Simulation summary

Within r2SCAN+rVV10//rev-vdW-DF2, (CH<sub>3</sub>)<sub>3</sub>CNH<sub>2</sub>* dissociation into CH<sub>3</sub>C(CH<sub>2</sub>)(CH<sub>3</sub>)NH<sub>2</sub>* + H* on the Ir(111) surface at an acac coverage of 3.1 nm⁻² (1.61 nm² cell, acac: acetylacetonate) (remark: the same calculation in rev-vdW-DF2 missed its lab check on clean surfaces' barriers; the layer has a lower arrangement that the search missed; the layer rearranges into a higher form than its reference, and a lower one may exist; the search may have missed a lower arrangement of the layer; the clean surface's cell may differ in width) is found to have a ΔE<sub>TS</sub> relative to the clean surface (gas-phase reference for both) of 1.13 eV. the surface reaction RuH<sub>2</sub>(PF<sub>3</sub>)<sub>4</sub>* + H* ⟶ RuH(PF<sub>3</sub>)<sub>4</sub>* + H<sub>2</sub>* over Al-terminated RuAl(100) with 13.6 nm⁻² of preadsorbed H (1.61 nm² cell) was studied in rev-vdW-DF2 (remark: this method missed its lab check on clean surfaces' barriers; the clean surface's value is doubtful; the clean surface's cell may differ in width), where its ΔE<sub>TS</sub> relative to the clean surface (gas-phase reference for both) equals -0.62 eV. the decomposition of MoCl<sub>5</sub>* to MoCl<sub>4</sub>* + Cl* over silicon-terminated Mo<sub>3</sub>Si(110) with preadsorbed molybdenum (17.7 atoms/nm²) (1.35 nm² cell) was studied in optB88-vdW//rev-vdW-DF2 (remark: the same calculation in rev-vdW-DF2 missed its lab check on clean surfaces' barriers; a reactant or product has no intact minimum; the clean surface's value is doubtful; further bonds break past the saddle), where its ΔE<sub>TS</sub> relative to the clean surface (gas-phase reference for both) equals -4.44 eV. the reaction SiH(CH<sub>3</sub>)<sub>3</sub>* → SiH(CH<sub>3</sub>)<sub>2</sub>* + CH<sub>3</sub>* on Mo(110) precovered with 2.3 acac per nm² (1.75 nm² cell, acac: acetylacetonate) was studied in RPBE//rev-vdW-DF2 (remark: the layer has a lower arrangement that the search missed; only an estimate, as no saddle converged; the clean surface's cell may differ in width; further bonds break past the saddle), where its ΔE<sub>TS</sub> relative to the clean surface (gas-phase reference for both) equals 1.01 eV. SiH<sub>2</sub>I<sub>2</sub>(ads) → SiHI<sub>2</sub>(ads) + H(ads) on Si-terminated TaSi<sub>2</sub>(10-12), CH<sub>3</sub>-precovered at 7.9 nm⁻² (1.53 nm² cell) was studied in rev-vdW-DF2 (remark: this method missed its lab check on clean surfaces' barriers; the layer has a lower arrangement that the search missed; the surface itself rearranges; the saddle is mainly another motion than the bond's breaking; it binds differently on the clean surface; the clean surface's value is doubtful), where its ΔE<sub>TS</sub> relative to the clean surface (gas-phase reference for both) equals 1.36 eV. the reaction Rh(acac)(cod)* → Rh(cod)* + acac* on Rh(111) precovered with 11.4 Al per nm² (1.57 nm² cell, acac: acetylacetonate, cod: 1,5-cyclooctadiene) was studied in optB88-vdW//rev-vdW-DF2 (remark: the same calculation in rev-vdW-DF2 missed its lab check on clean surfaces' barriers; the layer has a lower arrangement that the search missed; the search may have missed a lower arrangement of the layer; it binds differently on the clean surface; the clean surface's value is doubtful), where its ΔE<sub>TS</sub> relative to the clean surface (gas-phase reference for both) equals -1.98 eV. the reaction Ni(CH2CHCH2)2* → Ni(CH2CHCH2)* + CH2CHCH2* on Ni-terminated δ-Ni2Si(100) (axes b < a < c) precovered with 4.8 I per nm² (1.05 nm² cell) was studied in optB88-vdW//rev-vdW-DF2 (remark: the same calculation in rev-vdW-DF2 missed its lab check on clean surfaces' barriers; the layer rearranges into a higher form than its reference, and a lower one may exist; it binds differently on the clean surface), where its ΔE<sub>TS</sub> relative to the clean surface (gas-phase reference for both) equals 1.92 eV. the reaction Sc(Me-amd)3* → Sc(CH3NC(CH3)NCH2)(Me-amd)2* + H* on Al/Sc-terminated Al3Sc(111) precovered with 10.3 Sc per nm² (2.03 nm² cell, Me-amd: N,N'-dimethylacetamidinate) was studied in optB88-vdW//rev-vdW-DF2 (remark: the same calculation in rev-vdW-DF2 missed its lab check on clean surfaces' barriers; the barrier may be too high, as the path starts above the reactants' lowest state; the surface itself rearranges; it binds differently on the clean surface), where its ΔE<sub>TS</sub> relative to the clean surface (gas-phase reference for both) equals -4.82 eV. Within rev-vdW-DF2, the reaction CH<sub>3</sub>CH<sub>2</sub>OH* → CH<sub>2</sub>CH<sub>2</sub>OH* + H* on Ru(0001) precovered with 1.3 DMBD per nm² (1.59 nm² cell, dmbd: 2,3-dimethylbutadiene) (remark: this method missed its lab check on clean surfaces' barriers; the clean surface's cell may differ in width) is found to have a ΔE<sub>TS</sub> relative to the clean surface (gas-phase reference for both) of 0.17 eV. Within rev-vdW-DF2, SiH<sub>2</sub>I<sub>2</sub>* dissociating into SiH<sub>2</sub>I* and I* on Ru/Si-terminated RuSi (CsCl type) (110) precovered with 6.2 CO per square nanometre (0.97 nm² cell) (remark: this method missed its lab check on clean surfaces' barriers; the saddle has no imaginary mode on a rigid slab; the clean surface's value is doubtful) is found to have a ΔE<sub>TS</sub> relative to the clean surface (gas-phase reference for both) of 1.92 eV. the dissociation of adsorbed Si<sub>3</sub>H<sub>8</sub> into adsorbed SiH<sub>3</sub>SiH<sub>2</sub>SiH<sub>2</sub> and H on O-covered, Si-terminated tetragonal WSi<sub>2</sub>(112) (12.9 O nm⁻²) (1.24 nm² cell) was studied in optB88-vdW//rev-vdW-DF2 (remark: the same calculation in rev-vdW-DF2 missed its lab check on clean surfaces' barriers; the surface itself rearranges; may include a further rebuilding of the surface; it binds differently on the clean surface), where its ΔE<sub>TS</sub> relative to the clean surface (gas-phase reference for both) equals 0.64 eV. Within rev-vdW-DF2, the reaction Cu(P(CH3)3)(Cp)* → Cu(Cp)* + P(CH3)3* on Al-terminated θ-CuAl2(001) precovered with 3.3 (Cp) per nm² (1.83 nm² cell) (remark: this method missed its lab check on clean surfaces' barriers; the barrier may be far too high, as the path may not begin at the reactant's lowest pose; the layer rearranges into a higher form than its reference, and a lower one may exist; the search may have missed a lower arrangement of the layer; it binds differently on the clean surface) is found to have a ΔE<sub>TS</sub> relative to the clean surface (gas-phase reference for both) of 2.00 eV. the reaction Co(acac)3* → Co(CH3C(O)CHC(CH2)O)(acac)2* + H* on Si-terminated CoSi2(111) precovered with 5.4 Cl per nm² (1.49 nm² cell, acac: acetylacetonate) was studied in RPBE//rev-vdW-DF2, where its ΔE<sub>TS</sub> relative to the clean surface (gas-phase reference for both) equals 0.60 eV. Within optB88-vdW//rev-vdW-DF2, the reaction H2O* + O* → 2 OH* on Si-terminated NbSi2(10-12) precovered with 13.7 O per nm² (1.53 nm² cell) (remark: the same calculation in rev-vdW-DF2 missed its lab check on clean surfaces' barriers; the layer has a lower arrangement that the search missed; the surface itself rearranges; the layer rearranges into a higher form than its reference, and a lower one may exist; may include a further rebuilding of the surface; the barrier may be too low, as DFT didn't follow the whole path) is found to have a ΔE<sub>TS</sub> relative to the clean surface (gas-phase reference for both) of -0.56 eV. the reaction Al(CH3)2Cl* → Al(CH3)Cl* + CH3* on Al/Co-terminated CoAl(110) precovered with 14.3 Al per nm² (0.91 nm² cell) was studied in optB88-vdW//rev-vdW-DF2 (remark: the same calculation in rev-vdW-DF2 missed its lab check on clean surfaces' barriers; the clean surface's value is doubtful), where its ΔE<sub>TS</sub> relative to the clean surface (gas-phase reference for both) equals -0.34 eV. the reaction Ti(N(CH3)2)2Cl2* → Ti(N(CH3)2)2Cl* + Cl* on Al-terminated γ-TiAl(110) precovered with 3.7 CH3CH(CH2)CH3 per nm² (1.37 nm² cell) was studied in r2SCAN+rVV10//rev-vdW-DF2 (remark: the same calculation in rev-vdW-DF2 missed its lab check on clean surfaces' barriers; the surface itself rearranges; the energy of spin polarization is rev-vdW-DF2's; the layer rearranges into a higher form than its reference, and a lower one may exist; may include a further rebuilding of the surface; getting through the layer probably has a higher barrier; the slab's lower magnetic state isn't used; it binds differently on the clean surface), where its ΔE<sub>TS</sub> relative to the clean surface (gas-phase reference for both) equals 3.05 eV.